Calculated properties

compound & space group & case & method & remark & result \\
\hline
reaction Pt(CH3)3(Cp)* → Pt(cyclo[CCHCHCHCH])(CH3)3* + H* on Pt(111) & - & - & harmonic transition-state theory on optB88-vdW//rev-vdW-DF2 & the same calculation in rev-vdW-DF2 missed its lab check on barriers; an adsorbate's ring lies on the surface, and has nearly left its metal; a pose with a barely broken bond is lower; the barrier may be too low, as DFT didn't follow the whole path & log10 k$_{b}$ (s⁻¹ per site, unit coverages) at 300 °C -3.7 \\
near-interfacial V_O defect with one N atom added, a-Al$_{2}$O$_{3}$ on a-InGaZnO$_{4}$ & - & 0.6 Å into the amorphous Al2O3 from interface 1 & hybrid DFT (HSE06) & one site in one model; the defect moves or rebonds away from this site; its depth differs with its charge & d(N–O), shortest bond of the N atom, q = +3 1.410 angstrom; intrinsic atomic orbital (IAO) partial charge of N in charge state +3 -0.27 e \\
H$_{2}$ adsorbed on a (321) molybdenum surface already carrying 2.4 acetylacetonate groups per square nanometer & - & 1.67 nm² cell, acac: acetylacetonate & rev-vdW-DF2 & this method missed its lab check on clean surfaces; it may split as it lands; the clean surface's cell may differ in width & ΔΔE_ads vs. clean surface (positive = weaker binding) 0.07 eV \\
adsorbed AsH$_{3}$ on clean GaAs(110) & - & coverage 0.74 per nm², intact & rev-vdW-DF2//r2SCAN+rVV10 & the same calculation in r2SCAN+rVV10 missed its lab check & adsorbate binding energy E$_{b}$ (more negative = stronger binding) -0.50 eV \\
zinc-blende InP & - & Mg$_\text{In}$–Vac$_\text{P}$ center, charge +1, spin 1/2, about C3v symmetry, nucleus: In with 3 P at 2.52 Å, with the most spin, mean of 3 alike & DD-PBE0 on HSE06 geometries & this charge is never the stable one & N↑ − N↓ in the atom's Voronoi cell 0.189 electrons \\
2H-AlN & - & Sc$_\text{Al}$–Vac$_\text{Al}$ center, net spin 2 μB at charge +1 and 3 μB at charge 0, in a metastable form at charge 0 & DD-r2SCAN & the spin is unsure; may be a broken-symmetry spin state; the pair isn't bound at some charges; such values missed their lab check & reorganisation energy λ for q = +1, starting at the q = 0 equilibrium geometry 0.68 eV; Huang–Rhys factor in charge state +1, starting from the geometry of charge state 0 13; accepting-mode phonon energy ħΩ for charge state +1, along the +1/0 configuration coordinate 42 meV; reorganisation energy λ for q = 0, starting at the q = +1 equilibrium geometry 0.53 eV; Huang–Rhys factor in charge state 0, starting from the geometry of charge state +1 10; accepting-mode phonon energy ħΩ for charge state 0, along the +1/0 configuration coordinate 40 meV \\
elementary step cyclo[C(CH$_{3}$)CH$_{2}$CH$_{2}$CH$_{2}$CH]* → cyclo[C(CH$_{3}$)CH$_{2}$CH$_{2}$CHCH]* + H* on the Hf/N-terminated HfN(100) surface & - & - & optB88-vdW//rev-vdW-DF2 & the same calculation in rev-vdW-DF2 missed its lab check & forward activation barrier from the adsorbed reactant 0.82 eV; transition-state energy referenced to the vapour-phase reactant -0.42 eV \\
alpha-GaN & - & Cd$_\text{Ga}$–Mn$_\text{Ga}$ center, charge +1, spin 1, about Cs symmetry, nucleus: Ga with 4 N at 1.92 to 2.01 Å, 3.22 Å from the atom with the most spin, mean of 2 alike & r2SCAN on HSE06 geometries & - & nuclear quadrupole coupling constant (NQCC) of gallium-69 27.7 MHz; N↑ − N↓ in the atom's Voronoi cell 0.011 electrons \\
gas–solid reaction 5 Ti[N(CH$_{3}$)$_{2}$]4(g) + 2 Si$_{2}$Cl$_{6}$(g) ⟶ Ti$_{5}$Si$_{4}$(s) + 20 CH$_{3}$NCH$_{2}$(g) + 4 H$_{2}$(g) + 12 HCl(g) & - & - & optB88-vdW//rev-vdW-DF2 & this method missed its lab check, putting depositions too far uphill & E$_{elec}$(products) − E$_{elec}$(reactants) 36.14 eV; reaction free energy at 200 °C with each gas at 1 bar 13.00 eV; reaction free energy at 300 °C with each gas at 1 bar 8.88 eV; reaction free energy at 400 °C with each gas at 1 bar 4.76 eV \\
interstitial O near the interface of amorphous HfO2 on monolayer MoS2 & - & 0.4 Å into the monolayer MoS2 from interface 1, bonded to 3 Hf at charge +1, bonded to 3 Hf at charge -2, Fermi level at the VBM of monolayer MoS2, against O2 molecules & r2SCAN+rVV10 & one site in one model; includes a wider rearrangement of the stack; the defect moves or rebonds away from this site; not converged with the cell's size; not checked against measurements & defect formation energy in charge state 0 -0.79 eV \\
reaction Ir(EtCp)(chd)* → Ir(cyclo[C(CHCH3)CHCHCHCH])(chd)* + H* on Ir(111) precovered with 5.6 CO per nm² & - & 1.61 nm² cell, chd: 1,3-cyclohexadiene & harmonic transition-state theory on optB88-vdW//rev-vdW-DF2 & the same calculation in rev-vdW-DF2 missed its lab check on clean surfaces' barriers; may be too fast, as any rise to the separated fragments isn't counted & decadic logarithm of the forward rate coefficient in s⁻¹ at 200 °C 4.1; decadic logarithm of the forward rate coefficient in s⁻¹ at 300 °C 5.6; decadic logarithm of the forward rate coefficient in s⁻¹ at 400 °C 6.6 \\
Ge(111), with one H on each top Ge atom & - & band of the antisymmetric C-H stretch of CH3 bonded to Si (6 modes per cell) at the reacting site after the step Ge-H* + SiMe3(NMe2) → Ge-SiMe3* + HNMe2, 1.2 nm² cell & r2SCAN+rVV10 & the product may have lower forms & intensity-weighted ⟨ν̃_harm⟩ 3088 cm^-1; band position with Morse anharmonic correction 2960 cm^-1; harmonic frequency of the deuterated isotopologue (D replacing H) 2283 cm^-1 \\
interface model of monoclinic HfO$_{2}$(001) on a-SiO$_{2}$ & - & O atom (bonded to 2 Si at 1.67 to 1.71 Å and 1 Hf at 2.79 Å; 5.0 Å from the defect's centre; 1.1 Å into the amorphous SiO2 from the interface) at an O vacancy (charge +2; 2.5 Å into the monoclinic HfO2 from the interface) in a stack & HSE06 ΔSCF & atoms' shifts narrowly missed their lab check; one small model of the interface; includes this model's interface dipole & O 1s BE shift vs. the mean BE inside defect-free m-HfO$_{2}$ 2.21 eV \\
aqueous-phase scission of the Si-C linkage by HF in the Si(OH)$_{3}$-CH$_{3}$ cluster representing a low-κ SiCOH dielectric & - & 2 further explicit waters, etchant at 1 mol/L, associative path & r2SCAN-D4/SMD//B3LYP-D4 & this method missed its lab check; the change with temperature is unreliable & log10 of the Eyring rate constant per bond (s⁻¹) at 80 °C and 1 M etchant -10.9 \\
H-decorated N dangling bond with two Si neighbours near the interface of Si$_{3}$N$_{4}$ on the polar surfaces of Al$_{0.25}$Ga$_{0.75}$N & - & 2.6 Å into the amorphous Si3N4 from interface 2, the N face, (000-1), of Al0.25Ga0.75N against Si3N4 & DFT (r2SCAN) & one site in one model; a lower structure may be missing; the defect moves or rebonds away from this site; not checked against measurements & E$_{B}$ for H relative to H_i 5.7 Å into a-Si$_{3}$N$_{4}$ (E$_{F}$ at Al$_{0.25}$Ga$_{0.75}$N CBM, E$_{B}$ > 0 bound) 0.15 eV \\
In-Ga-Zn oxide (amorphous, 3:1:1 metal atomic ratio) & - & O atom (neighbours Ga at 2.04 Å (which has 5 O), In at 2.14 Å (5 O), Zn at 2.18 Å (4 O), In at 2.29 Å (6 O); 2.96 Å from the defect) at an O vacancy (charge +2; the missing O was bonded to 4 In; nearest metals In at 2.2 Å, In at 2.6 Å, In at 2.7 Å, In at 3.1 Å and In at 3.6 Å), 1 eV broadening, energy scale calibrated to ZnO's measured peak & r2SCAN with half a core hole & not checked against measurements; a learned potential made the glass & X-ray absorption cross-section σ at O K-edge peak 1 of 3 1.28 Mb; O K-edge absorption cross section at the 2nd of 3 peaks 0.98 Mb; σ$_{abs}$ at the 3rd of 3 O K-edge peaks 0.41 Mb \\
interstitial Co in H-free amorphous SiOC at 9% C & - & charge +1, Fermi level at mid-gap, mean over cells' lowest sites & PBEsol on r2SCAN geometries & not checked against measurements; the glass is a bond-switching model & insertion energy relative to bulk Co 3.38 eV; solution energy (atomic Co reference) -2.44 eV \\
m-ZrO$_{2}$ & - & F$_\text{O}$–Sc$_\text{Zr}$ center, charge +1, spin 1/2, on the O site with 3 Zr at a mean 2.09 Å, about C1 symmetry, nucleus: O with 3 Zr at 2.06 to 2.15 Å, 2.72 Å from the atom with the most spin & r2SCAN on HSE06 geometries & in a test radical the isotropic part was over 25% off the all-electron value & a$_{iso}$(¹⁷O) -8.75 MHz; anisotropic ¹⁷O hyperfine coupling constant b (A∥ = a + 2b) -10.5 MHz \\
amorphous Ga-Zn oxide (Ga:Zn = 5:1) & - & O atom (bonded to 3 Ga at 1.87 to 1.91 Å), defect-free, quenched sample 7 & DFT (r2SCAN) & such values missed their lab check; a learned potential made the glass & ¹⁷O quadrupolar coupling constant C_Q 5.91 MHz; EFG asymmetry parameter η 0.34 \\
($\bar{1}$11) surface of monoclinic HfO$_{2}$, hydroxylated with 2.3 terminal and 2.3 bridging OH groups per nm², after exchange of OH for Cl at 0.8 per nm² & - & recoil ejection of Hf from the surface, kick along the outward normal to the Hf atom, which has 6 Hf-O and 1 Hf-Cl bonds to the surface and lies 1.91 Å below the highest atom, 1.31 nm² cell at 0 K & r2SCAN molecular dynamics & not checked against measurements; may be off, as the trajectory didn't conserve energy well; it passes close to another atom; from the kinematics of one elastic head-on hit from behind, so not a sputtering threshold & minimum incident He ion energy to reach the recoil threshold 270 eV; minimum incident Ne ion energy to reach the recoil threshold 63.4 eV; minimum incident Ar ion energy to reach the recoil threshold 38.7 eV; minimum incident Kr ion energy to reach the recoil threshold 26.6 eV; minimum incident Xe ion energy to reach the recoil threshold 23.7 eV; threshold incident electron energy E$_{th}$ for knock-on ejection 967 keV \\
clean Nb(110) single-crystal surface & - & ordered monolayer of the phosphonic acid C8H19O3P (R-PO(OH)2 → RPO3H* + ½ H2, R = octyl) & r2SCAN+rVV10 on rev-vdW-DF2 geometries & not checked against measurements; a small difference, which magnifies errors & ΔE per added molecule (3.72 → 4.34 molecules/nm², ΔE < 0 favorable) -3.8 eV; ΔE per added molecule (4.34 → 5.21 molecules/nm², ΔE < 0 favorable) -3.2 eV \\
amorphous InZnO_x (In/Zn = 2/1) & - & O atom (bonded to 2 In and 2 Zn; 3.90 Å from the defect) at an O vacancy holding one H (charge -1; as H on metal; the missing O was bonded to 3 In; nearest metals In at 1.9 Å, In at 2.0 Å, In at 2.7 Å, Zn at 3.0 Å and Zn at 3.1 Å) & DFT (r2SCAN) & such values missed their lab check; a learned potential made the glass; it may ionize in a larger cell; metals trap two of the electrons, and in HSE06 such forms are almost never as stable as charge +1 & ¹⁷O quadrupolar coupling constant C_Q 1.90 MHz; EFG asymmetry parameter η 0.84 \\
C-type Dy2O3 & - & nickel-for-dysprosium substitution, Wyckoff 8a site, 6-fold coordinated by O, mean neighbour distance 2.28 Å & G0W0@r2SCAN + r2SCAN relaxation energies & less sure for a partly filled d or f shell; a charge may not be stable; the host's gap may be too narrow; not converged with the cell's size; not checked against measurements & (+1/0) level relative to the valence band maximum 1.81 eV \\
amorphous InGaO_x (In/Ga = 3/1) & - & O atom (neighbours In at 2.05 Å (which has 5 O), In at 2.08 Å (5 O), In at 2.12 Å (6 O)), defect-free, quenched sample 5, 1 eV broadening, energy scale calibrated to ZnO's measured peak & r2SCAN with half a core hole & such values missed their lab check; a learned potential made the glass & X-ray absorption onset E$_{onset}$ at the O K edge (0.25 Mb criterion) 531.47 eV; intensity-weighted mean energy of the O K-edge absorption (528–548 eV) 538.48 eV; O K-edge XANES peak energy (peak 1 of 4) 533.6 eV; position of the 2nd of 4 oxygen K-edge absorption peaks 536.3 eV; energy of the 3rd of 4 peaks in the O K-edge XAS spectrum 540.5 eV; E$_{peak}$ (O K-edge XAS, peak 4 of 4) 546.0 eV \\
zinc-blende CdTe & F-43m & W on Cd's site, in its lowest form at each charge & DFT (r2SCAN) & not checked against measurements & (+2/+1) level relative to the valence band maximum 0.67 eV; pressure coefficient of ε(+2/+1) − E$_{V}$ -58 meV/GPa; ∂(E$_{CBM}$ − ε(+2/+1))/∂P 138 meV/GPa \\
*SiFCH$_{3}$ decomposition to *CH$_{3}$ + *SiF over the Si-terminated (021) facet of ZrSi$_{2}$ (lattice constants c < a < b) & - & - & r2SCAN+rVV10//rev-vdW-DF2 & the same calculation in rev-vdW-DF2 missed its lab check & forward activation barrier from the adsorbed reactant 1.42 eV \\
β-Si$_{3}$N$_{4}$(0001) (6.0 NH$_{2}$/nm², 6.0 NH/nm²) after uptake of 0.7 HF/nm² & - & removal of one surface atom as NH3(g), 1.50 nm² cell & rev-vdW-DF2//r2SCAN+rVV10 & not checked against measurements; an upper bound & ΔE$_{removal}$ at the most favorable site found, with any ligands drawn from the surface 0.22 eV \\
reactant complex of the gas-phase abstraction Hf(N(CH$_{3}$)$_{2}$)4 + CH$_{3}$ → Hf(CH$_{3}$NCH$_{2}$)(N(CH$_{3}$)$_{2}$)3 + CH$_{4}$ & - & doublet & r2SCAN-D4//ωB97X-D3(BJ) & not checked against measurements & H − H(separated reactants) at 298 K -7.8 kJ mol⁻¹ \\
cubic CuZn & Pm$\bar{3}$m & in shear on (110) along [1-11], other stresses relaxed & DFT (r2SCAN) & - & minimum acoustic wave modulus ρv_min² (5.2% shear strain) 4.2 GPa \\
cubic Ta & Im$\bar{3}$m & Ru randomly substituted for Ta, 6.0 per 100 lattice sites, atoms at rest, averaged over directions & LDA + Kubo-Greenwood on PBEsol geometries & - & electrical resistivity in the T → 0 limit 10.4 μΩ cm; ratio of residual resistivity ρ$_{0}$ to defect content 1.7 μΩ cm per % of sites \\
hexagonal La$_{2}$O$_{3}$ & P$\bar{3}$m1 & Cr$_\text{La}$ defect, charge 0, spin 3/2, about Cs symmetry, nucleus: La with 7 O at 2.36 to 2.80 Å, 3.97 Å from the atom with the most spin, mean of 2 alike & DD-PBE0 on HSE06 geometries & - & N↑ − N↓ in the atom's Voronoi cell 0.005 electrons \\
otherwise H-covered Si(110) & - & reaction SiHCl3(g) → SiHCl2* + Cl* (dissociative adsorption) at two top atoms that face each other across a trough (bare Si and bare Si), 1.25 nm² cell & r2SCAN+rVV10 & this method missed its lab check on barriers & energy barrier measured from the adsorbed state 0.37 eV; transition-state energy relative to the separated reactants 0.07 eV; reverse barrier height E$_{b}$,rev 2.25 eV; energetic span δE, max(E$_{j}$ − E$_{i}$) with state j after state i 0.37 eV \\